Simulation summary

Within PET-OMat-S (machine-learned potential), ZrRuPdGa (space group I-4m2) is found to have a bulk modulus of 167 GPa.
Within DFT (PBEsol), CsK4ClI4 (space group Immm) is found to have a bulk modulus of 12 GPa.
MoZn2Ga (space group P4/mmm) was studied in hybrid DFT (HSE06), where its bulk modulus equals 147 GPa.
MgZn2SSeTe (space group P1) was studied in DFT (PBEsol), where its bulk modulus equals 56 GPa.
InGa5PBi5 (space group P3m1) was studied in DFT (PBEsol), where its bulk modulus equals 44 GPa.
LaHTeS (space group Pm) was studied in DFT (r2SCAN), where its bulk modulus equals 31 GPa.
Within DFT (PBEsol), ordered Ta0.25Nb0.75Cr2 (space group P-4m2) is found to have a bulk modulus of 250 GPa.
La4SnSe2S (space group I4/mmm) was studied in hybrid DFT (HSE06), where its bulk modulus equals 67 GPa.
TiSn3SSe7 (space group P3m1) was studied in PET-OMat-S+D3(BJ) (machine-learned potential), where its bulk modulus equals 34 GPa.
Within DFT (PBEsol), BeHgZnTe3 (space group Imm2) is found to have a bulk modulus of 50 GPa.
GaY4N5 (space group Imm2) was studied in DFT (PBEsol), where its bulk modulus equals 118 GPa.
Rb2AuBr3Cl (space group Amm2) was studied in MACE-MPA-0 (machine-learned potential), where its bulk modulus equals 8 GPa.
Within DFT (PBEsol), Nb4AlGeC2 (space group P-6m2) is found to have a bulk modulus of 193 GPa.
Within hybrid DFT (HSE06), La4As (space group Pm-3m) is found to have a bulk modulus of 40 GPa.
Within PET-OMat-S (machine-learned potential), Hf4Nb3 (space group I4/mmm) is found to have a bulk modulus of 115 GPa.
ordered HfTe0.5Se2.5 (space group Pm) was studied in rVV10, where its bulk modulus equals 33 GPa.